DFT results

At the PET-OMAD-S (machine-learned potential) level, TaNb4Mo [Cmmm, No. 65] (+1% uniaxial strain along [100]) shows an energy relative to the unstrained cell of 0.708 meV/atom and a uniaxial stress, positive in tension of 1.326 GPa.
At the LDA level, LiBeAs [P4/nmm, No. 129] (+3% biaxial strain in the (100) plane) shows an energy relative to the unstrained cell of 11.05 meV/atom and a mean in-plane stress, positive in tension of 4.117 GPa.
According to r2SCAN+SOC, Bi2WO6 [Aea2, No. 41] (-2.25% uniaxial strain along [010], other dimensions held) has an energy relative to the unstrained cell of 2.309 meV/atom and a uniaxial stress, positive in tension of -2.401 GPa.
According to PET-OMat-S (machine-learned potential), TaNbCo3Cu [R3m] (+1.5% biaxial strain in the (0001) plane) has an energy relative to the unstrained cell of 6.428 meV/atom and a mean in-plane stress, positive in tension of 5.151 GPa.
At the MACE-MPA-0 (machine-learned potential) level, RuCoNiAl3 [P4mm, No. 99] (+2% biaxial strain in the (110) plane) shows an energy relative to the unstrained cell of 10.36 meV/atom and a mean in-plane stress, positive in tension of 6.327 GPa.
According to MACE-MPA-0 (machine-learned potential), quaternary Heusler MnCoNiSn [F-43m] (+0.5% biaxial strain in the (001) plane) has an energy relative to the unstrained cell of 0.221 meV/atom and a mean in-plane stress, positive in tension of 0.528 GPa.
At the rVV10 level, Sn3TeSe5 [R3, No. 146] (+1.5% biaxial strain in the (0001) plane) shows an energy relative to the unstrained cell of 2.359 meV/atom and a mean in-plane stress, positive in tension of 0.960 GPa.
According to r2SCAN, AlNbO4 [P2/c, No. 13] (+1% biaxial strain in the (100) plane) has an energy relative to the unstrained cell of 1.916 meV/atom and a mean in-plane stress, positive in tension of 3.069 GPa.
According to r2SCAN, Hf2GeN4 [I-42d, No. 122] (-2.4% uniaxial strain along [001]) has an energy relative to the unstrained cell of 6.128 meV/atom and a uniaxial stress, positive in tension of -6.605 GPa.
At the PBEsol level, Ba3V2O8 [R-3m, No. 166] (-0.5% biaxial strain in the (0001) plane) shows an energy relative to the unstrained cell of 0.304 meV/atom and a mean in-plane stress, positive in tension of -0.627 GPa.
At the PBEsol level, ordered Cd0.125Zn0.875Se0.25Te0.75 [Pmm2, No. 25] (-1.6% biaxial strain in the (010) plane) shows an energy relative to the unstrained cell of 4.172 meV/atom and a mean in-plane stress, positive in tension of -1.548 GPa.
According to r2SCAN, Cu2GaBS4 [I-4, No. 82] (+1.5% uniaxial strain along [100]) has an energy relative to the unstrained cell of 1.036 meV/atom and a uniaxial stress, positive in tension of 1.371 GPa.
At the rigid-ion Morse (force field) level, SrZn2O3 [Immm, No. 71] (-3% biaxial strain in the (001) plane) shows an energy relative to the unstrained cell of 15.07 meV/atom and a mean in-plane stress, positive in tension of -7.021 GPa.
According to MACE-MPA-0 (machine-learned potential), PtIn2 [Fm-3m] (+0.75% uniaxial strain along [110]) has an energy relative to the unstrained cell of 0.313 meV/atom and a uniaxial stress, positive in tension of 0.594 GPa.
According to r2SCAN, ordered HgSe0.75S0.25 [Amm2, No. 38] (-4.5% uniaxial strain along [010]) has an energy relative to the unstrained cell of 6.389 meV/atom and a uniaxial stress, positive in tension of -1.384 GPa.
According to r2SCAN, Mg2SeTe [R-3m] (-0.5% uniaxial strain along [1-100]) has an energy relative to the unstrained cell of 0.179 meV/atom and a uniaxial stress, positive in tension of -0.482 GPa.